crystal  space group  system  theory  remark  result
reaction of Ta(CH3O)4(OH) with H2O to form Ta(CH3O)3(OH)2 and CH3OH in the gas phase  -  -  ωB97M-V//ωB97X-D3(BJ)  this method missed its lab check on activation energies; the saddle lies below the separated products  activation enthalpy at 298 K (from separated reactants, singlet path) -18.0 kJ/mol
amorphous In-Ga-Zn-O (In:Ga:Zn = 2:1:3)  -  O atom (bonded to 1 In and 2 Ga; 3.90 Å from the defect) at an O vacancy (charge +2; the missing O was bonded to 1 In, 1 Ga and 2 Zn; nearest metals Zn at 2.2 Å, Ga at 2.3 Å, Zn at 2.4 Å, In at 2.6 Å and Zn at 3.4 Å)  r2SCAN  not checked against measurements; a learned potential made the glass; without the cell's charged background, about 0.2 eV higher per unit of positive charge; with the core hole its sign may differ  initial-state O 1s binding-energy shift (relative to its element's mean in the defect-free film) 0.03 eV; initial-state O 1s binding-energy shift (relative to the same atom without the defect) 0.41 eV
CHCHCCCHCHCCH(a) → CHCCHCHCC(a) + C2H2(a) on the rhodium (100) surface  -  -  rev-vdW-DF2  this method missed its lab check  activation barrier from the adsorbed reactant 1.02 eV
Cu2Al3  P-3m1  isolated [0001] nanowire with a diameter of 1.22 nm, made, 40 atoms per unit cell, composition Al24Cu16  r2SCAN  not checked against measurements  excess energy over the bulk crystal (0 K) 0.392 eV/atom; excess energy per nominal surface area (0 K) 1.32 J/m²
O_i near the amorphous-Al2O3/β-Ga2O3(-201) heterointerface  -  charge-dependent bonding (+2: 2 Al + 1 O, -2: 3 Al), 3.1 Å within a-Al2O3 from interface 1  HSE06  one site in one model; its depth differs with its charge; this method missed its lab check  transition level above valence band of amorphous Al2O3 (+1/0) 1.50 eV; transition level below conduction band of amorphous Al2O3 (+1/0) 3.94 eV
AlSb (aluminum antimonide)  -  Mo substituting for Al (Mo_Al), q = +1, spin state 2S = 2  r2SCAN  -  on-site force constant of Mo (softest direction) 11.4 eV/Å²; on-site force constant of Mo (intermediate direction) 11.6 eV/Å²; on-site force constant of Mo (stiffest direction) 11.6 eV/Å²
H interstitial defect in the vicinity of the orthorhombic HfO2(100)/a-SiO2 interface  -  amorphous SiO2 layer, 2.8 Å away from interface 2, bonded to 1 oxygen when the charge is +1, and to 1 hafnium and 1 silicon when it is -1  r2SCAN  one site in one model; a metastable level in HSE06; its depth differs with its charge; the same calculation in HSE06 missed its lab check  transition level above valence band of orthorhombic HfO2 (0/-1) 1.60 eV
Hf single atom + V_S(top) in free-standing 1T-SnS2 monolayer  -  in its most strongly bound position  r2SCAN+rVV10  a lower state that displaces an atom of the sheet isn't counted  height above the sheet's mid-plane -1.44 Å; Bader charge of Hf 1.86 e; shortest Hf-Sn distance 2.84 Å
diamond-cubic Ge  Fd-3m  Bi on Ge's site next to N on Ge's site, at the measured lattice, charge 0, atom: Ge with 1 N at 1.95 Å and 3 Ge at 2.44 to 2.54 Å, 2.0 Å from the defect  HSE06 ΔSCF on r2SCAN geometries  such values missed their lab check; one k-point can split like atoms by about 0.3 eV  core-level Ge 2p binding-energy shift (relative to the perfect crystal) 0.50 eV
the reaction Ti(CH3)* → Ti* + CH3* on Si/Ti-terminated C54-TiSi2(131) (axes a < b < c)  -  -  r2SCAN+rVV10//rev-vdW-DF2  this method puts whole depositions too far uphill  reaction energy (each species adsorbed separately) 0.48 eV
In-Ga-O in the amorphous phase (In:Ga at. ratio 1:1)  -  O atom (bonded to 3 In and 1 Ga; 3.77 Å from the defect) at an O vacancy holding one H (charge +1; as H on metal; the missing O was bonded to 2 In and 2 Ga; nearest metals Ga at 1.6 Å, In at 2.2 Å, In at 2.3 Å, Ga at 2.6 Å and Ga at 3.6 Å)  r2SCAN  such values missed their lab check; a learned potential made the glass  quadrupole coupling C_Q of ¹⁷O -3.49 MHz; field-gradient asymmetry η 0.46
amorphous form of Ga2O3  -  O atom (bonded to 2 Ga; to 3 Ga without the defect; 1.47 Å from the defect) at interstitial H (charge -1; as a hydroxyl; nearest metals Ga at 2.4 Å, Ga at 2.5 Å, Ga at 2.6 Å, Ga at 2.6 Å and Ga at 2.9 Å)  r2SCAN  not checked against measurements; a learned potential made the glass; metals trap two of the electrons; includes a lasting rearrangement of the glass; without the cell's charged background, about 0.2 eV higher per unit of positive charge; with the core hole its sign may differ  initial-state O 1s binding-energy shift (relative to its element's mean in the defect-free film) -0.24 eV; initial-state O 1s binding-energy shift (relative to the same atom without the defect) -0.05 eV
reaction in which H2O2 oxidizes the Si-Si bond of the silicon model cluster SiF3-SiH(SiH3)2 in water  -  3 additional explicit water molecules, 1 M etchant, stepwise oxidation  ωB97M-V/SMD//B3LYP-D4  this method missed its lab check  electronic energy of the reactant complex relative to the separated reactants -28.7 kJ/mol; electronic energy of the first transition state relative to the separated reactants (Si-O forms and H transfer) -19.9 kJ/mol; electronic energy of the intermediate relative to the separated reactants (adduct) -33.6 kJ/mol; electronic energy of the second transition state relative to the separated reactants (Si-O forms, Si-Si breaks, O-O breaks and H transfer) -0.8 kJ/mol; electronic energy of the product complex relative to the separated reactants -571.0 kJ/mol
ordered Ga0.125Al0.875N  Cm  Au substituting for Al (Au_Al), atomically ordered alloy, substitution at the 2a Wyckoff site, 4 neighbouring N atoms, average site–N distance 1.90 Å, atoms exchanged with the pure elements  r2SCAN with HSE06 band edges  not checked against measurements  formation energy with Fermi level in mid gap 8.09 eV; most stable charge with Fermi level in mid gap -1 e
α-cristobalite SiO2(101) with a surface NH2 density of 4.9 nm⁻²  -  reaction N-H* + SiH(NMe2)3 → N-SiH(NMe2)2* + HNMe2 (first ligand exchange), A_cell = 1.63 nm²  r2SCAN+rVV10  the surface is metastable, as it has a lower form  highest occupied level of the slab (before the step, relative to vacuum) -5.93 eV; lowest unoccupied level of the slab (before the step, relative to vacuum) -0.50 eV; change in the cell's outward dipole (at the transition state, from the surface before the step) 0.26 e Å
β-Si3N4(0001) with 6.0 NH2 and 6.0 NH per nm²  -  band of the Si-N stretch of NH2 bonded to Si (3 modes per cell) at the reacting site before the step N-H* + SiPh(OMe)3 → N-SiPh(OMe)2* + MeOH, 1.5 nm² cell  PBEsol  not checked against measurements; rough, from few k-points  infrared intensity (per cell, summed over both in-plane directions) 320 km/mol
alpha-aluminum oxide  -  Ca-vacancy pair (Ca_Al–V_O), charge +2, spin 1/2, about C1 symmetry, nucleus: Al with 6 O at 1.84 to 2.02 Å, 2.02 Å from the atom with the most spin  r2SCAN on HSE06 geometries  -  quadrupole coupling eQVzz/h of ²⁷Al 2.71 MHz; net spin on the atom (in its Voronoi cell) -0.005 electrons
near-interface H interstitial at Al2O3 on Al0.25Ga0.75N(0001)  -  Ga-face (0001) Al0.25Ga0.75N against a-Al2O3, interface 1, 5.1 Å into the amorphous side, neighbours 1 O (charge +1) or 2 Al (charge -1)  TASK  one site in one model; shallow levels aren't counted; its depth differs with its charge  stable charge with the Fermi level at the VBM of Al0.25Ga0.75N 1 e; stable charge with the Fermi level at the CBM of Al0.25Ga0.75N -1 e
dissociation HfI* → Hf* + I* on Hf/N-terminated HfN(100)  -  -  harmonic transition-state theory on r2SCAN+rVV10//rev-vdW-DF2  the same calculation in rev-vdW-DF2 missed its lab check on barriers  log10 of the forward rate constant in s⁻¹ (200 °C) 7.1; log10 of the forward rate constant in s⁻¹ (300 °C) 8.0; log10 of the forward rate constant in s⁻¹ (400 °C) 8.7; log10 of the backward rate constant in s⁻¹ (300 °C, per site at unit coverages) 12.0
amorphous In-Ga-Zn-O (In:Ga:Zn = 1:2:1)  -  In atom (bonded to 4 O and 1 H; to 5 O without the defect; 2.00 Å from the defect) at an O vacancy holding one H (charge -1; as H on metal; the missing O was bonded to 1 In, 1 Ga and 1 Zn; nearest metals Ga at 1.6 Å, Zn at 1.7 Å, In at 2.5 Å, Zn at 3.2 Å and Ga at 3.2 Å)  r2SCAN  such values missed their lab check, which had only other elements; a learned potential made the glass; metals trap two of the electrons, and in HSE06 such forms are almost never as stable as charge +1; the sign means little, as η is near 1  quadrupole coupling C_Q of ¹¹⁵In -189 MHz; field-gradient asymmetry η 0.90
amorphous HfO2 (bare surface)  -  recoil ejection of Hf from the surface, T = 0 K, cell area A = 1.19 nm², outward recoil ⊥ surface, Hf bound to 5 substrate O atoms, height −1.85 Å relative to the topmost atom  HSE06 on r2SCAN geometries  not checked against measurements; a learned potential made the glass  frozen-atom removal energy (to take neutral Hf far away with every atom frozen) 23.29 eV
rutile germania  -  Os substituting for Ge (Os_Ge), charge +1, spin 3/2, about D2h symmetry, nucleus: Os with 6 O at 1.93 to 1.94 Å, part of the defect and with the most spin  DD-PBE0 on HSE06 geometries  the ground state is unsure  net spin on the atom (in its Voronoi cell) 2.065 electrons
TiN (titanium mononitride)  Fm-3m  vacancy-mediated migration of Os, substitutional on the Ti site, paired with V_Ti  PBEsol on r2SCAN geometries  not checked against measurements  solute-vacancy binding energy (positive if they attract) 0.34 eV
Si0.5Ge0.5(100)-(2×1):H with one H per dimer atom  -  C atom (in C2H2; bonded to H and C, and to Ge of the surface) of reacted C2H2 (inserted into a surface Ge-Si bond), coverage 0.82 × 10¹⁴ cm⁻²  r2SCAN+rVV10  one random arrangement of the alloy; other products may be lower  bond length C-H 1.09 Å; bond length C-C 1.34 Å; bond length C-Ge (to the surface) 1.95 Å; height above the adsorbate-free surface's top heavy atom 1.6 Å